- N on Si's site near the interface of nitrided SiO2 on Si(001), Si side of interface 1, d = 7.6 Å: HISS (remark: one site in one model; the same calculation in HSE06 missed its lab check) transition level above valence band of Si (+1/0) 0.45 eV, transition level above valence band of Si (0/-1) 1.22 eV